Calculated properties

- alpha-lead orthovanadate: r²SCAN (remark: doubtful: it includes the strain energy of another functional's geometry) formation enthalpy -2.1 eV per atom; vs experimental value: Pb3V2O8 (P21/c): formation enthalpy -2374 kJ/mol (298 K)
- GeSi6C7 (R3m): PET-OMat-S (machine-learned potential) frequency of the lowest Γ-point optical mode (negative values denote imaginary frequencies) 104.5 cm⁻¹
- Cs3TaO8 (I-42m): vdW-DF-cx calculated minimum direct energy gap 3.200 eV
- manganese phosphorus trisulfide, two-dimensional structure: PBEsol maximum local spin moment 1.845 μB